formula	space group	case	theory	remark	result
CuGa₂AsSe₂	I4̄m2, #119	fluorine at the selenium position, at the chemical potential limit most favorable to the defect	r2SCAN with HSE06 band edges	-	formation energy at the VBM for charge state +1 1.25 eV; formation energy at the VBM for charge state -1 2.77 eV
NiAsO₂	P2/c, #13	-	DFT-r2SCAN	-	enthalpy of formation -0.94 eV per atom
Zn₃O(SO₄)₂	P2₁/m, #11	copper interstitial defect	r2SCAN with HSE06 band edges	-	zero-phonon transition energy for electron capture by the q = +2 defect 3.61 eV; lattice relaxation energy for electron capture by the +2 charge state 1.31 eV; mean phonon energy ħω for electron capture at q = +2 73 meV; configuration-coordinate crossing-point barrier for electron capture by the +2 charge state 1.00 eV; luminescence peak if a centre of charge +2 captures an electron radiatively 2.30 eV; free-to-bound emission linewidth at 300 K (electron capture in charge state +2) 0.77 eV
La₃AgO₆	P2/m, #10	chlorine at the oxygen position, Wyckoff position 4o (0.14, 0.25, 0.83)	DFT-HSE06	-	(+1/0) defect level above the top of the valence band 1.72 eV; (+1/0) defect level below the bottom of the conduction band 0.75 eV; (0/-1) defect level above the top of the valence band 1.98 eV; (0/-1) defect level below the bottom of the conduction band 0.49 eV
BaHgSe₂	Pmc2₁, #26	lanthanum at the mercury position, 2b (0.5 0.14 0.51), allowed μi giving the lowest defect E_form	r2SCAN+rVV10 with HSE06 band edges	further charges may be stable	formation energy at the VBM for charge state +1 0.15 eV
ordered Hg₀.₅Cd₀.₅Te (101̄0)	P3m1, #156	terminated by a half layer of HgTe, with CdTe beneath	r2SCAN+rVV10	-	surface energy averaged over both terminations 0.38 J/m2; mean direction-averaged surface stress (tensile positive) 0.3 N/m
Co₂Fe₀.₅Mn₀.₅Al	Fm3̄m, #225	randomly substituted solid solution	DFT-r2SCAN	-	mean abs. μ_spin in Co spheres 1.10 Bohr magnetons; mean abs. μ_spin in Fe spheres 2.88 Bohr magnetons; mean abs. μ_spin in Mn spheres 2.99 Bohr magnetons; mean abs. μ_spin in Al spheres 0.10 Bohr magnetons
GeAt₄O₁₂	P1̄, #2	germanium on the astatine site, 2i, frac. coords. 0.01 0.72 0.33, atomic μ fixed by the host's decomposition phases	r2SCAN with HSE06 band edges	-	formation energy at the VBM for charge state +1 2.08 eV; formation energy at the VBM for charge state 0 3.47 eV; formation energy at the VBM for charge state -1 3.56 eV; formation energy at the VBM for charge state -2 5.79 eV; formation energy at the VBM for charge state -3 8.12 eV
La₅Ni₆In₁₁ (0 1 0)	Cmmm, #65	terminated by 3 In, with In beneath	DFT-r2SCAN	-	isotropic surface stress f (tensile positive) 1.5 N/m
hexagonal GdInO₃ (213̄0)	-	terminated by In₀.₅O (out of GdInO₃), with a half layer of O, GdIn₀.₅O (out of GdInO), a half layer of O and GdInO₃ beneath, from the bulk band edges	DFT-HSE06	-	electron affinity (EA) 3.00 eV
V2O5	C2/m	(311) surface, ending in O over V and O, from the bulk band edges	DFT-r2SCAN	-	E_vac − E_VBM 8.61 eV
beta-Si₃N₄	-	silicon on the nitrogen site neighboring an oxygen interstitial defect	PBE0	Si_N–O_i(+3) can rearrange into a lower defect; the host may rearrange around Si_N–O_i(+3); Si_N–O_i can rearrange into a lower defect	E_bind ((Si_{N}-Oᵢ)⁺³ formed from Si_{N}⁺² + Oᵢ⁺¹, positive if bound) 4.66 eV
perovskite YGaO3	Pnma	Cr on Ga's site	r2SCAN with HSE06 band edges	Its formation energy is below zero at every Fermi level, so either the crystal takes up this defect in bulk, or a competing phase that would limit it isn't listed	(+3/+2) defect level above the top of the valence band 0.91 eV; (+3/+2) defect level below the bottom of the conduction band 4.91 eV; (+2/+1) defect level above the top of the valence band 1.35 eV; (+2/+1) defect level below the bottom of the conduction band 4.46 eV; (+1/0) defect level above the top of the valence band 2.06 eV; (+1/0) defect level below the bottom of the conduction band 3.75 eV
CdSi₀.₂₅Ge₀.₇₅As₂	I4̄2d, #122	randomly substituted solid solution	r2SCAN+rVV10	-	heat of mixing 0.6 meV/atom; alloy interaction parameter 0.013 eV per shared site; theoretical density 5.46 g/cm³; excess volume relative to Vegard's law 0.0 %
RbCrO₃Cl (1 0 0)	P2₁/c, #14	Cl-terminated, with CrO beneath, from the bulk band edges	DFT-HSE06	-	electron affinity (EA) 4.33 eV
tetragonal SrCuO₂	-	oxygen interstitial migration, path: the easiest that leads in all three directions	r2SCAN on a learned potential's paths	-	3D migration barrier 1.41 eV